{"compound": "amorphous GaZnO_x (Ga/Zn = 2/1)", "system": "Ga atom (neighbours O at 1.83, 1.87 and 1.94 Å; H at 1.56 Å; nearest metal Zn at 2.85 Å; 1.56 Å from the defect) at an O vacancy holding two H (charge 0; as two H on metals; the missing O was bonded to 3 Ga; nearest metals Ga at 1.6 Å, Ga at 2.2 Å, Ga at 3.1 Å, Zn at 3.2 Å and Ga at 3.3 Å)", "method": "HSE06 on r2SCAN geometries", "remark": "such values missed their lab check; a learned potential made the glass", "⁷¹Ga C_Q [MHz]": 26.9, "electric-field-gradient (EFG) asymmetry η": 0.82}
{"compound": "low-density a-InGaZnO4 (ρ = 4.75 g/cm³)", "system": "O atom (bonded to 2 In and 1 Zn; 3.94 Å from the defect) at an O vacancy holding one H (charge +1; as H on metal; the missing O was bonded to 2 In and 1 Ga; nearest metals Ga at 1.7 Å, In at 2.0 Å, In at 2.4 Å, Ga at 3.3 Å and Zn at 3.8 Å)", "method": "r2SCAN meta-GGA", "remark": "not checked against measurements; a learned potential made the glass; without the cell's charged background, about 0.2 eV higher per unit of positive charge; with the core hole its sign may differ", "O 1s BE shift (initial state only) vs. mean O BE of the defect-free film [eV]": 0.33, "change in the atom's initial-state O 1s binding energy on introducing the defect [eV]": 0.44}
{"compound": "β-Si3N4", "space_group": "#176", "system": "B–C complex (BSi–CN), charge +1, spin 1/2, on the N site with 3 Si at a mean 1.73 Å, about C1 symmetry, nucleus: Si with 4 N at 1.70 to 1.91 Å, 2.71 Å from the atom with the most spin", "method": "r2SCAN on HSE06 geometries", "remark": "the isotropic part lacks core polarization", "isotropic HFCC of ²⁹Si [MHz]": -21.6, "A_dip(²⁹Si) (A∥ = A_iso + 2A_dip) [MHz]": -2.14}
{"compound": "CH3CH(C)NCHCNC* → CH3CH(C)NCHC* + CN* on Ni(111)", "method": "RPBE//rev-vdW-DF2", "activation energy (Ea) relative to the adsorbed reactant state [eV]": 0.57}
{"compound": "gas-phase reaction MoHBr4 → MoBr3 + HBr", "method": "PBE0-D3(BJ)", "remark": "not checked against measurements; the products need a change of spin", "ΔH‡_298K for a single step [kJ/mol]": 106.0, "single-step entropy of activation, ΔS‡, at 298 K and 1 bar [J/(mol K)]": 19}
{"compound": "[1-10]-axis Σ59(553) STGB in face-centred cubic copper", "method": "r2SCAN meta-GGA", "maximum interstitial hole radius (hole center to nearest nucleus) [Å]": 2.05}
{"compound": "Mg–Te pair (neutral atoms, isolated)", "system": "lowest electronic state found, relative to the separate atoms", "method": "scalar-relativistic PBE0", "remark": "not checked against measurements; the basis may hold a barely bound electron too tightly", "energy relative to the separated atoms at R = 0.4 Å [eV]": 2231.4}
{"compound": "polar o-phase ZrO2 with Ge replacing 12.5% of the cations plane by plane, in adjacent cation planes normal to its a axis", "system": "stress-free, Zr28Ge4O64 cell, single domain, axis 1 the long one and 3 along the polarization as counted from fluorite", "method": "r2SCAN meta-GGA", "remark": "not checked against measurements", "C44 [GPa]": 85, "C55 [GPa]": 66, "C66 [GPa]": 105}
{"compound": "cubic Y2O3", "space_group": "Ia-3", "system": "Si on O's site", "method": "r2SCAN meta-GGA", "unpaired-electron count n_unp at a net charge of -2": 0.0}
{"compound": "conversion of [ZnF2(H2O)4] to [ZnF3(H2O)2]⁻ in water by uptake of one F⁻ ion and loss of 2 H2O", "method": "ωB97M-V/C-PCM//B3LYP-D4 with no outer waters", "remark": "the same calculation in ωB97M-V/SMD missed its lab check", "log stability constant (log₁₀ K) at 25 °C": 11.3}
{"compound": "bixbyite In2O3", "system": "Cr-for-In substitution (CrIn), on the In site with 6 O neighbours at a mean 2.19 Å, net spin 2 μB at charge +1 and 3 μB at charge 0, in a metastable form at charge 0", "method": "DD-r2SCAN", "(+/0) donor level above the valence band [eV]": 1.69, "donor ionization energy (+/0) [eV]": 1.83}
{"compound": "amorphous Ga-Zn oxide (Ga:Zn = 1:2)", "system": "O atom (bonded to 2 Ga and 2 Zn; 2.95 Å from the defect) at an O vacancy holding one H (charge -1; as H on metal; the missing O was bonded to 2 Ga and 2 Zn; nearest metals Ga at 1.8 Å, Zn at 2.6 Å, Zn at 2.8 Å, Zn at 3.3 Å and Zn at 3.4 Å)", "method": "LAK on r2SCAN geometries", "remark": "such values missed their lab check; a learned potential made the glass; metals trap two of the electrons, and in HSE06 such forms are almost never as stable as charge +1; includes a lasting rearrangement of the glass", "¹⁷O NMR quadrupolar coupling parameter C_Q [MHz]": -2.83}
{"compound": "Ru2Al3 intermetallic", "space_group": "#139", "system": "r2SCAN structure", "method": "HSE06 + Boltzmann transport with a constant relaxation time", "remark": "the same calculation in r2SCAN missed its lab check on Hall coefficients for a constant mean free path; so anisotropic that a polycrystal's value can lie far from the mean", "ordinary low-field Hall coefficient RH for B ∥ a at 295 K (negative for electrons) [×10⁻¹⁰ m³/C]": 3.85, "ordinary weak-field Hall coefficient at 295 K with the field along the c axis (negative for electron-like carriers) [×10⁻¹⁰ m³/C]": 3.21, "ordinary Hall coefficient R0 in the weak-field limit at 295 K, averaged over directions (negative for electron-like carriers) [×10⁻¹⁰ m³/C]": 3.63}
{"compound": "the gas-phase dissociative electron attachment e⁻ + AlCl3(AsH3) → AlCl3⁻ + AsH3", "method": "r2SCAN-D4//ωB97X-D3(BJ)", "remark": "not checked against measurements", "0 K thermochemical limit for the reaction [eV]": -0.83}
{"compound": "zirconium telluride (Zr3Te)", "space_group": "#82", "system": "r2SCAN structure", "method": "r2SCAN + Boltzmann transport with a constant relaxation time", "remark": "this method missed its lab check on Hall coefficients for a constant mean free path", "ordinary low-field Hall coefficient RH for B ∥ a at 295 K (negative for electrons) [×10⁻¹⁰ m³/C]": -2.59, "ordinary weak-field Hall coefficient at 295 K with the field along the c axis (negative for electron-like carriers) [×10⁻¹⁰ m³/C]": 10.1, "ordinary Hall coefficient R0 in the weak-field limit at 295 K, averaged over directions (negative for electron-like carriers) [×10⁻¹⁰ m³/C]": 1.64}
{"compound": "a 6-layer stack of MoS2 in AbA BcB CaC AbA BcB CaC stacking", "system": "sites lettered from the bottom, anions in capitals", "method": "rev-vdW-DF2", "remark": "not checked against measurements", "calculated band gap Eg [eV]": 0.83}
{"compound": "aqueous cleavage of the Si-H bond of Si(SiH3)3-H (a cluster model of silicon) by water (helped by F⁻)", "system": "3 further explicit waters, etchant at 1 mol/L, associative path", "method": "ωB97M-V/C-PCM//B3LYP-D4", "remark": "this method missed its lab check", "ΔG(separated reactants → reactant complex) at 25 °C [kJ/mol]": 33.9, "ΔG(separated reactants → TS1) for Si-O formation with 2 H transfers at 25 °C [kJ/mol]": 103.2, "relative Gibbs energy of the intermediate adduct (25 °C, separated reactants taken as zero) [kJ/mol]": 97.6, "free energy of the Si–H cleavage/H-transfer transition state TS2 at 25 °C relative to the reactants at infinite separation [kJ/mol]": 126.3, "free energy of the product complex with respect to the isolated reactants at 25 °C [kJ/mol]": -18.6}
{"compound": "methyl-terminated amorphous SiO2 with residual OH (2.8 Si-CH3 and 1.4 OH per nm²), a model of SiOCH", "system": "reaction O-H* + Ir(acac)3 → O-Ir(acac)2* + Hacac (Ir(acac)3 = tris(acetylacetonato)iridium) at a full inhibitor layer of (dimethylamino)trimethylsilane (bound by SiMe3(NMe2) + H* → SiC3H9* + C2H7N; 0.7 per nm²), 1.45 nm² cell, gas at 10 Pa", "method": "transition-state theory on optB88-vdW//r2SCAN+rVV10", "remark": "not checked against measurements; one patch of a glass that a learned potential made; the slab may have a lower form; with estimated vibrations", "log kb (base 10, backward reaction, s⁻¹) at 250 °C": 4.8, "−kB d ln k_des/d(1/T) of the gaseous product at 250 °C [eV]": 1.77, "log10 k in s⁻¹ for the product desorption step at 250 °C": 0.8}
{"compound": "the aqueous cleavage of the B-O bond of B(OH)2-OSi(OH)3 (a cluster model of borosilicate glass) by H3PO4 with H3O⁺", "system": "3 further explicit waters, etchant at 1 mol/L, its parts already together, associative path", "method": "LC-ωPBE-D3(BJ)/SMD//B3LYP-D4", "remark": "this method missed its lab check", "ΔG(separated reactants → reactant complex) at 25 °C [kJ/mol]": 13.1, "G_rel of the 1st TS (forming B–O bond, 25 °C, zero at separated reactants) [kJ/mol]": 46.2, "ΔG(INT1, adduct) at 25 °C relative to separated reactants [kJ/mol]": 27.2, "ΔG(separated reactants → adduct Int2) at 25 °C [kJ/mol]": 51.8, "free energy of the product complex with respect to the isolated reactants at 25 °C [kJ/mol]": 34.2}
{"compound": "reaction 2/3 Al(CH3)3(g) + MoO2Br2(g) → Mo(s) + 2/3 AlBr3(g) + 2 CO(g) + 3 H2(g)", "method": "rev-vdW-DF2", "remark": "this method missed its lab check, putting depositions too far uphill", "reaction energy without zero-point or thermal corrections [eV]": 2.80, "reaction free energy at 200 °C with each gas at 1 bar [eV]": -0.06, "reaction free energy at 300 °C with each gas at 1 bar [eV]": -0.53, "reaction free energy at 400 °C with each gas at 1 bar [eV]": -1.01}
{"compound": "Σ61 (11 1 0)[001] symmetric tilt grain boundary in bcc W", "method": "DFT (PBEsol)", "remark": "the same calculation in r2SCAN missed its lab check", "grain boundary energy per unit area [J/m²]": 1.729}
{"compound": "rhombohedral LiNbO3", "space_group": "#161", "system": "Hf-for-Nb substitution (HfNb), with the pure elements as reservoirs", "method": "r2SCAN with HSE06 band edges", "remark": "not checked against measurements", "formation energy for EF in the middle of the band gap [eV]": -0.83, "favored charge state for the Fermi level at the gap center [e]": -1}
{"compound": "diamond cubic Si", "space_group": "Fd-3m", "system": "Sn on Si's site, neutral, 1e20 defects/cm³", "method": "HSE06 (partly with r2SCAN force constants) + T-matrix and Boltzmann transport", "remark": "the same calculation in r2SCAN missed its lab check", "drop in κ_lat at T = 300 K [%]": 55, "increase in thermal resistivity at 300 K [m K/kW]": 6.9}
{"compound": "amorphous In-Zn oxide (In:Zn = 1:2)", "system": "In atom (neighbours O at 2.11, 2.15, 2.16 and 2.17 Å; nearest metal Zn at 3.00 Å; 1.97 Å from the defect) with the most spin in its sphere at an O vacancy (charge +1; the missing O was bonded to 2 In and 2 Zn; nearest metals In at 2.0 Å, Zn at 2.3 Å, Zn at 2.5 Å, In at 2.7 Å and Zn at 3.2 Å)", "method": "LAK on r2SCAN geometries", "remark": "not checked against measurements; a learned potential made the glass; it may ionize in a larger cell; the isotropic part lacks core polarization; this form is never the stable one in HSE06", "isotropic ¹¹⁵In HFCC [MHz]": 1938, "¹¹⁵In HFCC (smallest-magnitude principal component) [MHz]": 1861, "second-strongest principal hyperfine coupling to the indium-115 nucleus [MHz]": 1866, "¹¹⁵In HFCC (largest-magnitude principal component) [MHz]": 2087}
{"compound": "Ir–Bi pair (neutral atoms, isolated)", "system": "lowest electronic state found, relative to the separate atoms", "method": "scalar-relativistic Hartree-Fock", "remark": "not checked against measurements; lacks spin-orbit coupling, which matters here", "energy relative to the separated atoms at R = 1.2 Å [eV]": 166.7, "energy relative to the separated atoms at R = 1.3 Å [eV]": 110.2, "energy relative to the separated atoms at R = 1.4 Å [eV]": 73.30, "energy relative to the separated atoms at R = 1.5 Å [eV]": 48.49, "energy relative to the separated atoms at R = 1.6 Å [eV]": 31.62, "energy relative to the separated atoms at R = 1.8 Å [eV]": 13.13}
{"compound": "pristine monoclinic WO3(001)", "system": "ligand transfer O* + SF4 → O-SF3* + F*, which hands F to a top W atom (originally bonded to 5 O), 1.08 nm² cell", "method": "ωB97M-V//r2SCAN+rVV10", "remark": "not checked against measurements; a higher saddle may lie on the way; a lower path may exist", "intrinsic activation energy (relative to the adsorbed reactant) [eV]": 1.56, "transition state energy with respect to the separated reactants [eV]": 0.62, "reverse barrier [eV]": 0.78, "effective activation energy Ea,eff (largest uphill climb from any state to a later one) [eV]": 1.56}
{"compound": "amorphous mixed oxide of indium, gallium and zinc in the atomic proportions 2:2:1", "system": "O atom (bonded to 2 In and 1 Ga at 1.93 to 2.14 Å), defect-free, quenched sample 4", "method": "r2SCAN meta-GGA", "remark": "such values missed their lab check; a learned potential made the glass", "¹⁷O NMR quadrupolar coupling parameter C_Q [MHz]": 5.01, "electric-field-gradient (EFG) asymmetry η": 0.43}
{"compound": "gas-phase reaction Cr(CO)5(PH3) → Cr(CO)5 + PH3", "method": "ωB97M-V//PBE0-D3(BJ)", "remark": "this method missed its lab check", "bond dissociation enthalpy, ΔH_298 [kJ/mol]": 138.7, "ΔG_rxn at 298 K and 1 bar [kJ/mol]": 92, "ΔG_rxn at 500 K and 1 bar [kJ/mol]": 58, "ΔG_rxn at 700 K and 1 bar [kJ/mol]": 25}
{"compound": "the aqueous cleavage of the Si-N bond of Si(NH2)F2-NHSiH3 (a cluster model of silicon nitride) by F⁻", "system": "3 further explicit waters, etchant at 1 mol/L, associative path", "method": "PBE0-D3(BJ)/SMD//B3LYP-D4", "remark": "this method missed its lab check; the change with temperature is unreliable; ωB97M-V's Si-N barriers are far below those from measured etch rates", "log₁₀(k_TST/s⁻¹) per bond (80 °C, [etchant] = 1 M)": 3.0}
{"compound": "amorphous mixed oxide of indium, gallium and zinc in the atomic proportions 5:1:6", "system": "O atom (bonded to 4 In; 3.94 Å from the defect) at interstitial H (charge +1; as a hydroxyl; nearest metals Zn at 2.2 Å, Zn at 2.3 Å, Zn at 2.4 Å, In at 2.8 Å and In at 2.9 Å)", "method": "r2SCAN meta-GGA", "remark": "such values missed their lab check; a learned potential made the glass", "¹⁷O NMR quadrupolar coupling parameter C_Q [MHz]": 3.72, "electric-field-gradient (EFG) asymmetry η": 0.18}
{"compound": "LaOsGe3", "space_group": "I4mm", "system": "r2SCAN structure", "method": "LAK", "ρ₀λ product along a (constant mean free path approximation) [×10⁻¹⁶ Ω m²]": 25.7, "ρ₀λ product along c (constant mean free path approximation) [×10⁻¹⁶ Ω m²]": 13.5, "ρ0λ from the directionally averaged conductivity in the constant-mean-free-path approximation [×10⁻¹⁶ Ω m²]": 19.7}
{"compound": "m-ZrO2 (001) slab in vacuum (P21/c, 6 cation layers)", "system": "with 1 × (O replaced by 2 F) on each face per 27 Å² cell", "method": "r2SCAN+rVV10", "remark": "not checked against measurements", "diagonal component of the surface stress tensor along the 5.13 Å cell edge (tension positive) [N/m]": 1.23, "in-plane surface stress normal to the 5.13 Å lattice vector (positive = tensile) [N/m]": 0.59, "shear surface stress along the 5.13 Å cell edge (absolute value) [N/m]": 1.10}